bixbyite In2O3 [Ia-3], vacancy of In next to a vacancy of O, on the In site with 6 O neighbours at a mean 2.19 Å, net spin 2 μB at charge +3 and 1 μB at charge +2 by HISS (remark: the same atoms are lower as another defect; such barriers missed their lab check, and real ones can be far lower) -> classical thermal barrier for electron capture from the 1D configuration-coordinate model, starting charge state +3 0.42 eV, ΔEb for e⁻ capture (Marcus), initial charge state +3 0.44 eV